Relaxed structures from a DFT study of the Ga vacancy at the threading edge (a-type) dislocation in GaN (P63mc)

They can include metastable forms and reference structures, such as a clean host or a free molecule. Learned potentials proposed many of the starting structures, and made any amorphous part.

The defect in the dipole's cell (Ga339N340, charge +1), relaxed in r2SCAN:
679
Lattice="27.1075 0 -0.0001 1.6682 27.6389 -0.0003 0 0 10.3674" pbc="T T T"
Ga 26.217 0.353 -0.001
Ga 22.707 11.114 0.001
Ga 25.753 11.267 0.001
Ga 21.166 13.821 0.004
Ga 24.172 13.976 0.003
Ga 27.152 14.251 0.005
Ga 3.032 14.501 0.002
Ga 25.494 16.991 0.017
Ga 1.412 17.218 0.01
Ga 4.496 17.371 0.002
Ga 2.777 20.064 0
Ga 21.102 22.345 0
Ga 24.614 22.487 0.012
Ga 28.041 22.679 0.003
Ga 4.29 22.821 -0.001
Ga 22.814 25.123 0.002
Ga 26.234 25.251 0.003
Ga 2.541 25.422 0
N 18.023 8.425 1.942
N 21.159 8.359 1.945
N 24.303 8.401 1.947
N 14.935 8.587 1.941
N 27.41 8.552 1.946
N 3.325 8.786 1.937
N 11.921 8.804 1.932
N 6.141 9.191 1.887
N 9.106 9.197 1.884
N 22.702 11.129 1.94
N 19.632 11.154 1.935
N 16.607 11.338 1.935
N 25.749 11.271 1.942
N 1.631 11.525 1.942
N 13.615 11.561 1.933
N 4.565 11.829 1.924
N 10.68 11.842 1.919
N 7.623 11.953 1.916
N 21.174 13.856 1.931
N 24.184 13.956 1.934
N 18.194 14.077 1.925
N 15.215 14.325 1.932
N 27.142 14.265 1.949
N 3.015 14.524 1.94
N 12.228 14.547 1.93
N 6.073 14.666 1.933
N 9.171 14.672 1.93
N 22.655 16.591 1.899
N 19.79 16.771 1.893
N 16.842 17.078 1.928
N 13.821 17.271 1.934
N 4.496 17.38 1.943
N 7.619 17.433 1.939
N 10.742 17.395 1.936
N 23.461 19.694 1.86
N 18.748 19.794 1.898
N 26.701 19.908 1.942
N 15.588 19.966 1.927
N 2.798 20.061 1.948
N 6.005 20.147 1.948
N 12.413 20.095 1.94
N 9.215 20.159 1.945
N 19.465 0.181 1.964
N 22.821 0.197 1.964
N 16.101 0.276 1.963
N 26.211 0.314 1.963
N 2.516 0.486 1.964
N 12.707 0.454 1.963
N 5.926 0.647 1.968
N 9.304 0.636 1.968
N 17.824 2.924 1.958
N 21.145 2.885 1.958
N 24.477 2.931 1.959
N 14.478 3.047 1.959
N 0.739 3.058 1.961
N 4.155 3.25 1.966
N 11.08 3.243 1.965
N 7.62 3.438 1.979
N 19.519 5.619 1.952
N 22.785 5.614 1.954
N 16.251 5.705 1.954
N 26.068 5.694 1.956
N 2.282 5.857 1.96
N 12.95 5.868 1.958
N 5.693 6.134 1.971
N 9.549 6.14 1.97
N 25.527 16.975 1.961
N 1.417 17.235 1.952
N 21.052 22.394 1.983
N 24.589 22.433 1.985
N 17.588 22.547 1.959
N 28.038 22.646 1.966
N 14.216 22.734 1.953
N 4.288 22.798 1.959
N 10.902 22.845 1.954
N 7.602 22.867 1.956
N 19.412 25.149 1.969
N 22.811 25.096 1.973
N 26.226 25.208 1.968
N 16.007 25.32 1.961
N 2.535 25.385 1.963
N 5.921 25.531 1.962
N 12.623 25.497 1.96
N 9.273 25.575 1.962
N 21.695 19.743 2.132
Ga 20.018 18.564 2.515
Ga 19.476 2.031 2.588
Ga 22.818 2.045 2.589
Ga 16.127 2.125 2.588
Ga 26.186 2.156 2.59
Ga 2.483 2.33 2.592
Ga 12.742 2.304 2.59
Ga 5.915 2.511 2.595
Ga 9.322 2.502 2.594
Ga 21.15 4.725 2.588
Ga 17.865 4.766 2.587
Ga 24.444 4.77 2.589
Ga 0.659 4.895 2.59
Ga 14.561 4.888 2.586
Ga 4.048 5.09 2.594
Ga 11.188 5.088 2.591
Ga 7.621 5.308 2.631
Ga 22.744 7.449 2.591
Ga 16.423 7.543 2.588
Ga 19.571 7.455 2.589
Ga 25.907 7.528 2.593
Ga 1.91 7.68 2.593
Ga 13.333 7.696 2.587
Ga 4.922 7.9 2.591
Ga 10.328 7.907 2.588
Ga 21.16 10.183 2.592
Ga 24.266 10.227 2.596
Ga 18.066 10.255 2.588
Ga 15.035 10.43 2.584
Ga 27.324 10.385 2.594
Ga 3.207 10.627 2.588
Ga 12.046 10.648 2.581
Ga 6.124 10.984 2.584
Ga 9.127 10.99 2.582
Ga 22.705 12.931 2.6
Ga 19.621 12.964 2.589
Ga 25.751 13.088 2.598
Ga 16.624 13.175 2.579
Ga 1.614 13.365 2.593
Ga 13.646 13.407 2.579
Ga 4.585 13.641 2.59
Ga 10.667 13.655 2.583
Ga 7.625 13.753 2.585
Ga 21.161 15.63 2.589
Ga 24.205 15.733 2.604
Ga 18.209 15.901 2.573
Ga 27.129 16.094 2.608
Ga 15.257 16.17 2.579
Ga 3.007 16.351 2.595
Ga 12.244 16.375 2.582
Ga 6.073 16.485 2.588
Ga 9.172 16.492 2.585
Ga 25.384 18.763 2.636
Ga 17.062 18.918 2.554
Ga 1.28 19.068 2.588
Ga 13.951 19.106 2.572
Ga 4.433 19.209 2.587
Ga 10.795 19.225 2.58
Ga 7.615 19.262 2.584
Ga 22.802 21.487 2.644
Ga 19.241 21.6 2.583
Ga 26.387 21.733 2.595
Ga 15.836 21.792 2.577
Ga 2.657 21.89 2.59
Ga 12.525 21.928 2.581
Ga 5.964 21.979 2.587
Ga 9.245 21.993 2.584
Ga 21.096 24.248 2.583
Ga 24.543 24.297 2.583
Ga 17.666 24.397 2.58
Ga 27.977 24.489 2.588
Ga 4.26 24.637 2.589
Ga 14.274 24.577 2.583
Ga 7.605 24.708 2.588
Ga 10.93 24.687 2.585
Ga 19.433 27.006 2.588
Ga 22.813 26.958 2.589
Ga 26.205 27.059 2.59
Ga 2.512 27.227 2.59
Ga 16.037 27.17 2.587
Ga 12.641 27.349 2.588
Ga 5.917 27.38 2.59
Ga 9.28 27.428 2.589
Ga 7.626 8.467 2.713
Ga 22.643 18.209 2.774
N 19.788 18.5 4.42
N 21.151 4.743 4.545
N 17.869 4.782 4.545
N 24.441 4.792 4.546
N 0.653 4.92 4.549
N 14.568 4.905 4.547
N 16.433 7.539 4.533
N 19.575 7.46 4.536
N 22.742 7.457 4.538
N 25.899 7.531 4.537
N 1.891 7.672 4.532
N 13.354 7.681 4.528
N 4.887 7.874 4.521
N 10.364 7.878 4.518
N 7.627 8.168 4.505
N 18.064 10.248 4.528
N 21.161 10.186 4.532
N 24.269 10.227 4.536
N 15.027 10.407 4.526
N 27.33 10.373 4.535
N 3.216 10.608 4.529
N 12.037 10.626 4.523
N 6.139 10.94 4.503
N 9.113 10.945 4.501
N 22.712 12.943 4.533
N 19.619 12.964 4.522
N 16.603 13.145 4.519
N 25.766 13.081 4.535
N 1.629 13.347 4.536
N 13.627 13.381 4.524
N 4.6 13.618 4.524
N 10.651 13.631 4.518
N 7.625 13.732 4.516
N 21.177 15.662 4.513
N 24.221 15.754 4.533
N 18.17 15.856 4.504
N 15.234 16.141 4.522
N 27.135 16.087 4.547
N 3.02 16.333 4.537
N 12.227 16.356 4.525
N 6.078 16.472 4.53
N 9.166 16.479 4.527
N 25.425 18.819 4.546
N 16.964 18.894 4.502
N 1.322 19.058 4.539
N 13.914 19.095 4.526
N 4.449 19.206 4.539
N 10.782 19.222 4.533
N 7.616 19.261 4.536
N 15.832 21.801 4.549
N 12.523 21.941 4.545
N 5.967 21.995 4.548
N 9.245 22.006 4.545
N 14.271 24.604 4.55
N 10.928 24.71 4.55
N 16.128 2.147 4.552
N 19.476 2.052 4.552
N 22.818 2.07 4.552
N 26.188 2.191 4.552
N 12.741 2.333 4.555
N 2.485 2.366 4.556
N 5.917 2.536 4.566
N 9.319 2.525 4.565
N 4.043 5.117 4.558
N 11.194 5.111 4.556
N 7.621 5.321 4.591
N 22.718 18.336 4.612
N 22.995 21.447 4.611
N 19.226 21.558 4.567
N 26.427 21.738 4.568
N 2.665 21.905 4.555
N 21.111 24.221 4.566
N 24.56 24.346 4.555
N 17.666 24.422 4.551
N 27.986 24.529 4.554
N 4.264 24.668 4.553
N 7.607 24.731 4.551
N 19.436 27.019 4.558
N 22.812 26.976 4.559
N 26.212 27.098 4.555
N 16.034 27.2 4.554
N 2.517 27.267 4.554
N 5.921 27.411 4.557
N 12.637 27.377 4.555
N 9.28 27.453 4.556
Ga 19.465 0.208 5.182
Ga 22.824 0.229 5.183
Ga 16.099 0.304 5.181
Ga 26.218 0.357 5.182
Ga 2.523 0.527 5.182
Ga 12.701 0.489 5.18
Ga 5.929 0.674 5.181
Ga 9.302 0.662 5.18
Ga 17.823 2.946 5.178
Ga 21.145 2.908 5.179
Ga 24.478 2.959 5.18
Ga 0.742 3.092 5.179
Ga 14.478 3.072 5.177
Ga 4.158 3.285 5.179
Ga 11.078 3.275 5.177
Ga 7.62 3.45 5.18
Ga 19.521 5.629 5.177
Ga 22.784 5.626 5.178
Ga 16.255 5.713 5.173
Ga 26.064 5.707 5.177
Ga 2.277 5.869 5.172
Ga 12.956 5.875 5.168
Ga 5.696 6.16 5.168
Ga 9.546 6.164 5.166
Ga 18.023 8.416 5.178
Ga 21.159 8.356 5.181
Ga 24.303 8.396 5.183
Ga 27.409 8.537 5.183
Ga 14.937 8.566 5.176
Ga 3.319 8.762 5.18
Ga 11.929 8.777 5.175
Ga 6.176 9.132 5.157
Ga 9.076 9.137 5.154
Ga 19.625 11.142 5.181
Ga 22.705 11.12 5.187
Ga 16.589 11.308 5.175
Ga 25.763 11.252 5.189
Ga 1.646 11.498 5.183
Ga 13.602 11.531 5.172
Ga 4.59 11.797 5.175
Ga 10.66 11.81 5.17
Ga 7.625 11.926 5.17
Ga 21.166 13.854 5.183
Ga 24.208 13.942 5.2
Ga 18.158 14.031 5.174
Ga 27.171 14.236 5.191
Ga 15.189 14.29 5.171
Ga 3.041 14.497 5.185
Ga 12.208 14.521 5.174
Ga 6.085 14.648 5.179
Ga 9.164 14.655 5.175
Ga 19.72 16.707 5.163
Ga 16.799 17.048 5.165
Ga 25.565 16.965 5.21
Ga 1.451 17.218 5.195
Ga 13.796 17.253 5.174
Ga 4.513 17.371 5.185
Ga 7.621 17.428 5.18
Ga 10.731 17.386 5.177
Ga 21.245 19.268 5.243
Ga 18.544 19.773 5.169
Ga 26.841 19.93 5.21
Ga 15.516 19.968 5.175
Ga 2.842 20.071 5.188
Ga 12.388 20.101 5.176
Ga 6.019 20.157 5.182
Ga 9.211 20.167 5.178
Ga 21.066 22.373 5.239
Ga 24.661 22.522 5.2
Ga 17.566 22.59 5.187
Ga 28.069 22.701 5.189
Ga 4.301 22.83 5.184
Ga 14.204 22.765 5.178
Ga 7.606 22.89 5.18
Ga 10.898 22.868 5.178
Ga 22.819 25.122 5.189
Ga 19.414 25.166 5.186
Ga 26.243 25.262 5.186
Ga 2.547 25.431 5.184
Ga 15.999 25.357 5.181
Ga 12.617 25.528 5.179
Ga 5.928 25.564 5.182
Ga 9.273 25.602 5.18
Ga 22.677 16.555 5.262
Ga 23.87 19.721 5.253
N 21.217 19.574 7.022
N 19.466 0.181 7.147
N 22.822 0.199 7.148
N 16.104 0.273 7.147
N 26.214 0.32 7.147
N 2.518 0.49 7.148
N 12.707 0.455 7.147
N 17.824 2.924 7.142
N 21.144 2.886 7.142
N 24.477 2.933 7.143
N 14.479 3.046 7.143
N 0.74 3.061 7.144
N 11.08 3.243 7.149
N 4.156 3.251 7.15
N 19.52 5.62 7.136
N 22.785 5.617 7.137
N 16.252 5.705 7.137
N 26.068 5.697 7.14
N 2.282 5.859 7.145
N 12.95 5.867 7.142
N 18.024 8.426 7.126
N 21.16 8.363 7.128
N 24.302 8.407 7.131
N 14.933 8.584 7.125
N 27.409 8.556 7.131
N 3.324 8.787 7.121
N 11.92 8.802 7.116
N 6.141 9.19 7.07
N 9.105 9.195 7.068
N 22.701 11.143 7.124
N 19.633 11.16 7.118
N 16.602 11.331 7.118
N 25.746 11.284 7.13
N 1.63 11.526 7.126
N 13.612 11.557 7.117
N 4.566 11.827 7.107
N 10.679 11.84 7.102
N 7.622 11.951 7.099
N 21.17 13.885 7.105
N 24.18 13.995 7.131
N 18.177 14.059 7.11
N 15.205 14.315 7.116
N 27.146 14.269 7.134
N 3.018 14.52 7.124
N 12.223 14.543 7.114
N 6.074 14.664 7.117
N 9.169 14.67 7.113
N 19.73 16.751 7.086
N 25.546 17.003 7.146
N 16.804 17.069 7.11
N 1.434 17.235 7.136
N 13.802 17.27 7.117
N 4.502 17.379 7.128
N 7.618 17.433 7.123
N 10.734 17.395 7.12
N 18.509 19.794 7.113
N 15.507 19.971 7.127
N 2.834 20.063 7.139
N 6.015 20.148 7.133
N 12.385 20.099 7.128
N 9.209 20.161 7.13
N 17.582 22.556 7.146
N 14.209 22.74 7.139
N 28.062 22.665 7.149
N 4.297 22.804 7.143
N 10.899 22.849 7.138
N 7.604 22.87 7.14
N 16.008 25.322 7.146
N 2.541 25.393 7.147
N 5.924 25.535 7.146
N 12.622 25.5 7.145
N 9.273 25.577 7.146
N 5.927 0.649 7.152
N 9.304 0.637 7.152
N 7.62 3.439 7.163
N 5.693 6.135 7.155
N 9.548 6.139 7.154
N 22.643 16.66 7.153
N 23.862 19.74 7.178
N 26.822 19.918 7.155
N 21.096 22.365 7.179
N 24.651 22.484 7.156
N 19.421 25.138 7.153
N 22.82 25.097 7.157
N 26.239 25.224 7.151
Ga 22.541 18.478 7.727
Ga 19.827 18.564 7.726
Ga 19.243 21.546 7.738
Ga 22.956 21.465 7.738
Ga 19.476 2.031 7.772
Ga 22.818 2.047 7.773
Ga 16.128 2.123 7.772
Ga 26.187 2.16 7.775
Ga 2.484 2.333 7.777
Ga 12.743 2.304 7.774
Ga 5.915 2.512 7.779
Ga 9.322 2.503 7.778
Ga 21.15 4.726 7.772
Ga 17.865 4.766 7.771
Ga 24.443 4.772 7.773
Ga 0.659 4.897 7.774
Ga 14.562 4.888 7.77
Ga 4.048 5.091 7.778
Ga 11.189 5.087 7.775
Ga 7.621 5.309 7.815
Ga 16.424 7.543 7.771
Ga 19.572 7.457 7.773
Ga 22.744 7.452 7.775
Ga 25.906 7.531 7.776
Ga 1.909 7.682 7.777
Ga 13.333 7.694 7.772
Ga 4.922 7.9 7.775
Ga 10.327 7.906 7.772
Ga 21.161 10.19 7.775
Ga 24.263 10.235 7.779
Ga 18.068 10.257 7.771
Ga 15.032 10.426 7.769
Ga 27.32 10.392 7.779
Ga 3.206 10.627 7.772
Ga 12.044 10.646 7.765
Ga 6.123 10.982 7.768
Ga 9.126 10.988 7.766
Ga 19.626 12.975 7.769
Ga 22.7 12.955 7.778
Ga 25.743 13.108 7.783
Ga 16.614 13.164 7.766
Ga 1.612 13.367 7.777
Ga 13.639 13.402 7.764
Ga 4.585 13.639 7.774
Ga 10.664 13.652 7.767
Ga 7.624 13.751 7.769
Ga 21.15 15.67 7.778
Ga 24.193 15.8 7.801
Ga 18.174 15.882 7.751
Ga 27.124 16.108 7.786
Ga 15.235 16.16 7.761
Ga 3.012 16.347 7.779
Ga 12.233 16.371 7.766
Ga 6.075 16.483 7.773
Ga 9.168 16.49 7.769
Ga 25.394 18.834 7.829
Ga 16.959 18.905 7.781
Ga 1.319 19.066 7.793
Ga 13.909 19.103 7.77
Ga 4.448 19.208 7.777
Ga 10.781 19.225 7.769
Ga 7.616 19.261 7.771
Ga 26.422 21.733 7.773
Ga 15.831 21.791 7.757
Ga 2.667 21.892 7.774
Ga 12.521 21.93 7.765
Ga 5.968 21.981 7.771
Ga 9.244 21.994 7.769
Ga 21.113 24.23 7.78
Ga 24.561 24.321 7.78
Ga 17.67 24.395 7.77
Ga 27.985 24.499 7.777
Ga 4.263 24.641 7.774
Ga 14.274 24.579 7.769
Ga 7.606 24.71 7.772
Ga 10.929 24.689 7.77
Ga 19.437 27 7.772
Ga 22.813 26.959 7.774
Ga 26.211 27.068 7.775
Ga 2.515 27.232 7.775
Ga 16.038 27.17 7.771
Ga 5.918 27.382 7.774
Ga 9.281 27.429 7.773
Ga 12.641 27.35 7.772
Ga 7.625 8.466 7.897
N 21.949 18.413 9.642
N 20.369 18.461 9.644
N 16.127 2.146 9.736
N 19.476 2.053 9.736
N 22.819 2.07 9.736
N 26.188 2.189 9.736
N 12.741 2.331 9.739
N 2.485 2.364 9.741
N 5.917 2.535 9.75
N 9.319 2.524 9.749
N 21.151 4.743 9.729
N 17.868 4.781 9.729
N 24.442 4.791 9.73
N 0.654 4.919 9.732
N 14.568 4.905 9.73
N 4.043 5.117 9.742
N 11.194 5.11 9.74
N 16.432 7.538 9.716
N 19.574 7.459 9.719
N 22.743 7.456 9.721
N 25.9 7.532 9.72
N 1.889 7.675 9.716
N 13.354 7.683 9.712
N 4.885 7.876 9.705
N 10.364 7.879 9.702
N 7.626 8.17 9.69
N 18.06 10.243 9.711
N 21.161 10.182 9.715
N 24.271 10.226 9.718
N 15.029 10.412 9.711
N 27.323 10.383 9.719
N 3.211 10.613 9.713
N 12.038 10.628 9.707
N 6.137 10.943 9.688
N 9.113 10.947 9.685
N 19.616 12.948 9.703
N 22.711 12.93 9.711
N 25.741 13.108 9.72
N 16.613 13.155 9.707
N 1.613 13.357 9.721
N 13.635 13.387 9.709
N 4.592 13.622 9.709
N 10.654 13.634 9.702
N 7.623 13.735 9.701
N 21.157 15.588 9.692
N 24.138 15.815 9.726
N 18.21 15.878 9.689
N 27.08 16.108 9.733
N 15.267 16.154 9.709
N 2.994 16.34 9.723
N 12.243 16.362 9.711
N 6.07 16.476 9.715
N 9.169 16.482 9.712
N 17.216 18.889 9.73
N 1.208 19.059 9.747
N 13.999 19.095 9.724
N 4.412 19.207 9.731
N 10.808 19.223 9.722
N 7.612 19.262 9.724
N 22.925 21.528 9.727
N 19.288 21.579 9.719
N 26.387 21.733 9.746
N 15.864 21.791 9.727
N 2.647 21.899 9.738
N 12.537 21.935 9.728
N 5.961 21.991 9.732
N 9.248 22.003 9.729
N 17.677 24.41 9.741
N 27.977 24.516 9.743
N 14.279 24.594 9.735
N 4.26 24.661 9.738
N 7.606 24.728 9.736
N 10.931 24.705 9.735
N 19.436 27.02 9.741
N 22.813 26.979 9.743
N 26.211 27.093 9.741
N 16.036 27.194 9.738
N 2.515 27.261 9.74
N 5.92 27.408 9.741
N 12.638 27.373 9.74
N 9.281 27.45 9.741
N 7.621 5.321 9.775
N 25.092 18.822 9.771
N 21.113 24.233 9.754
N 24.553 24.336 9.752
Ga 6.175 9.133 10.341
Ga 9.075 9.138 10.338
Ga 19.781 16.706 10.338
Ga 22.561 16.659 10.344
Ga 23.289 19.708 10.306
Ga 18.947 19.768 10.339
Ga 19.464 0.208 10.365
Ga 22.824 0.228 10.366
Ga 16.099 0.303 10.363
Ga 2.521 0.524 10.366
Ga 12.703 0.485 10.363
Ga 5.928 0.672 10.365
Ga 9.303 0.659 10.364
Ga 17.823 2.946 10.362
Ga 21.145 2.907 10.363
Ga 24.479 2.958 10.363
Ga 0.741 3.091 10.363
Ga 14.477 3.071 10.36
Ga 4.157 3.284 10.363
Ga 11.078 3.274 10.36
Ga 7.62 3.45 10.363
Ga 19.52 5.628 10.36
Ga 22.784 5.626 10.361
Ga 16.255 5.712 10.357
Ga 26.065 5.707 10.36
Ga 2.276 5.871 10.355
Ga 12.956 5.875 10.352
Ga 5.695 6.16 10.352
Ga 9.546 6.164 10.35
Ga 18.021 8.414 10.361
Ga 21.159 8.353 10.364
Ga 24.304 8.396 10.366
Ga 27.406 8.543 10.366
Ga 14.937 8.569 10.36
Ga 3.317 8.764 10.364
Ga 11.929 8.779 10.359
Ga 19.622 11.133 10.363
Ga 16.593 11.313 10.359
Ga 1.641 11.505 10.366
Ga 13.604 11.535 10.357
Ga 4.587 11.799 10.359
Ga 10.66 11.812 10.354
Ga 7.624 11.928 10.354
Ga 18.176 14.041 10.354
Ga 15.199 14.298 10.356
Ga 12.212 14.524 10.359
Ga 6.081 14.65 10.363
Ga 9.164 14.657 10.36
Ga 16.848 17.051 10.357
Ga 13.821 17.254 10.36
Ga 7.619 17.428 10.364
Ga 10.74 17.386 10.362
Ga 26.638 19.902 10.362
Ga 15.655 19.953 10.352
Ga 12.434 20.095 10.36
Ga 6.002 20.153 10.365
Ga 9.22 20.165 10.362
Ga 17.603 22.561 10.354
Ga 14.224 22.749 10.358
Ga 7.605 22.885 10.364
Ga 10.905 22.861 10.361
Ga 19.422 25.163 10.365
Ga 16.007 25.348 10.363
Ga 12.622 25.521 10.362
Ga 5.926 25.56 10.365
Ga 9.274 25.598 10.364
